First-principles data

hexagonal Ru (space group P63/mmc, hexagonal), Ga at an Ru lattice site, (0001)⟨11-20⟩ edge dislocation,, dislocation with 1/3⟨11-20⟩ Burgers vector on the (0001) slip plane, line parallel to ⟨1-100⟩, supercell length 9.3 Å per defect along the line by RPBE on PBEsol geometries (remark: the same calculation in r2SCAN missed its lab check in other metals) -> binding energy to the dislocation (positive if they attract) 1.24 eV
hexagonal SiC (space group P63mc, hexagonal), Si-site V impurity at the basal 30° Shockley partial dislocation with C core, 4H polytype, Burgers vector 1/3⟨1-100⟩, line along ⟨11-20⟩, glide plane (0001), core structure: glide set, with its core atoms paired along the line, one defect per 12.3 Å of line by r2SCAN (remark: this method missed its lab check in Si) -> binding energy to the dislocation (positive if they attract, Fermi level 0.44 eV above the valence band) 0.41 eV, binding energy to the dislocation (positive if they attract, Fermi level 1.85 eV above the valence band) 1.13 eV
cubic Si (space group Fd-3m, cubic), Ti interstitial at the 30° Shockley partial dislocation, Burgers vector 1/6⟨112⟩, line along ⟨110⟩, glide plane (111), core structure: glide set, with its core atoms paired along the line, one defect per 15.4 Å of line by r2SCAN (remark: this method missed its lab check) -> binding energy to the dislocation (positive if they attract, Fermi level 0.14 eV above the valence band) 0.12 eV, binding energy to the dislocation (positive if they attract, Fermi level 0.73 eV above the valence band) 0.20 eV
cubic Ge (space group Fd-3m, cubic), Ge-site Si impurity at the 30-degree Shockley partial dislocation, Burgers vector 1/6⟨112⟩, line along ⟨110⟩, glide plane (111), core structure: glide set, with its core atoms paired along the line, one defect per 16.1 Å of line by HSE06 on r2SCAN geometries (remark: the same calculation in r2SCAN missed its lab check in Si; an electronic state is unsure) -> binding energy to the dislocation (positive if they attract, charge 0) 0.06 eV